First-principles data

formula & space group & method & avg. NN distance (As) [Å] \\
\hline
Ca$_2$Si$_2$As$_3$Br$_3$ & Cm & DFT-PBEsol & 2.362 \\